crystal  system  functional  remark  result
bare Cu(111) versus hydroxylated monoclinic ZrO2(-111), with 4.5 bridging OH per nm²  initial uptake of dichlorobis(cyclopentadienyl)hafnium with no inhibitor, precursor pressure of 10 Pa  transition-state theory on r2SCAN+rVV10 (no better than guessing on published processes)  this method missed its lab check on sticking probabilities; first steps on ideal surfaces, not a film's selectivity; the limits are for a further step that takes 1 s or no time; this approach missed its lab check on selectivity; uptake on Cu(111) may be too high  log10 uptake-rate ratio, Cu(111) over ZrO2, at 150 °C (lower bound) -3.1; log10 uptake-rate ratio, Cu(111) over ZrO2, at 250 °C (lower bound) -4.5; log10 uptake-rate ratio, Cu(111) over ZrO2, at 350 °C (lower bound) -5.3; orders of magnitude by which uptake on Cu(111) is faster than on ZrO2 at 150 °C, upper limit 0.0; orders of magnitude by which uptake on Cu(111) is faster than on ZrO2 at 250 °C, upper limit 0.8; orders of magnitude by which uptake on Cu(111) is faster than on ZrO2 at 350 °C, upper limit 2.3
SiOC(CH3)(CHC(CH3)(O))* → acac* + Si* on the Ni(111) surface  acac: acetylacetonate  harmonic transition-state theory on r2SCAN+rVV10//rev-vdW-DF2  the same calculation in rev-vdW-DF2 missed its lab check on barriers  log10 k_fwd (s⁻¹) at 200 °C 6.1; log10 k_fwd (s⁻¹) at 300 °C 7.4; log10 k_fwd (s⁻¹) at 400 °C 8.2; base-10 logarithm of the per-site reverse rate constant in s⁻¹ at 300 °C and unit coverages 8.7
uncovered TiN(100) compared with amorphous SiO2 having an OH density of 4.1 nm⁻²  initial uptake of MoCl5 after the inhibitor acetylacetone (enol) (100 Pa; a full layer wherever it stays), precursor pressure of 10 Pa  transition-state theory on r2SCAN+rVV10 (no better than guessing on published processes)  this method missed its lab check on sticking probabilities; first steps on ideal surfaces, not a film's selectivity; one patch of a glass that a learned potential made; the slab has a lower form; this approach missed its lab check on selectivity; uptake on SiO2 may be too low; uptake on TiN(100) may be too high  log₁₀ of the uptake-rate ratio of TiN(100) to SiO2 at 250 °C 1.0; log₁₀ of the uptake-rate ratio of TiN(100) to SiO2 at 400 °C 1.8
Br-loss channel forming GeCl⁻ in DEA to gaseous GeClBr  -  CCSD(T)//ωB97X-D3(BJ)  not checked against measurements  thermodynamic threshold energy at 0 K 2.11 eV
N on O's site near the interface of amorphous Al2O3 on bixbyite In2O3(001)  0.1 Å into the bixbyite In2O3 from interface 1  r2SCAN  one site in one model; the same calculation in HSE06 missed its lab check  charge-transition level (0/-1) above the valence band edge of bixbyite In2O3 1.23 eV
orthorhombic GeSe  C_{i}  r2SCAN+rVV10 with HSE06 band edges  a lower state may be missing; a charge may not be stable  ZPL energy for electron capture by the -1 charge state 0.83 eV; relaxation energy E_rel (electron capture, initial charge -1) 0.20 eV; average phonon energy for electron capture in charge state -1 28 meV; lower bound on the HR factor for electron capture at charge -1 7.1; classical barrier for nonradiative electron capture in the -1 charge state 0.50 eV; emission FWHM at 300 K for electron capture in charge state -1 0.25 eV
Mo segregated to the coincidence interface between Ru(0001) and Si-terminated 3C-SiC(111)  area per solute 0.76 nm², supercell with 4:3 surface cells, rotation angle 30°, in-plane strains in SiC of 1.4% and 1.4%  RPBE  the same calculation in r2SCAN missed its lab check; an idealized interface, with no sites tried inside the SiC  Rice-Wang change in cleavage work per impurity atom (negative when embrittling), impurity left on the Ru side of the cleaved interface 0.07 eV
gaseous Si2H4⁺  doublet, cation of: disilene  ωB97X-D3(BJ)  -  bond distance d(Si–H) 1.469 angstrom; silicon–silicon distance 2.217 angstrom
gas-phase TS connecting the reactants HfI4 and HOSiH2OSiH2OH with the products Hf(OSiH2OSiH2OH)I3 and HI  singlet path, step 1 of 2; path: proton relay through the neighboring OH; second reactant: a molecular model of a pair of neighbouring silanols; surface modeled: silica  ωB97X-D3(BJ)  -  d(Hf–I) for the bond broken by the reaction 2.93 angstrom; Mayer bond order of the Hf–I bond broken in the reaction 0.65; H-O distance (shorter bond that the reaction breaks) 1.07 Å; H-O Mayer bond order (shorter bond that the reaction breaks) 0.67; H-O distance (longer bond that the reaction breaks) 1.92 Å; H-O Mayer bond order (longer bond that the reaction breaks) 0.07
the gas-phase ion-pair formation e⁻ + GaFCl → GaF⁺ + Cl⁻ + e⁻  -  CCSD(T)//ωB97X-D3(BJ)  not checked against measurements  thermodynamic threshold energy at 0 K 8.89 eV
gas-phase ion-pair formation e⁻ + V(NMe2)4 → V(NMe2)3⁺ + NMe2⁻ + e⁻  -  ωB97M-V//ωB97X-D3(BJ)  not checked against measurements  thermodynamic threshold energy at 0 K 8.47 eV
polar orthorhombic (Pca21) HfO2 with Nd on 6.25% of the cation sites and compensating vacancies on 1.56% of the O sites  (111) film at -2% biaxial strain, one quasi-random Hf30Nd2O63 cell, single domain, axis 1 the long one and 3 along the polarization as counted from fluorite  LDA  not checked against measurements  stiffness matrix element C44 88 GPa; stiffness matrix element C55 86 GPa; stiffness matrix element C66 124 GPa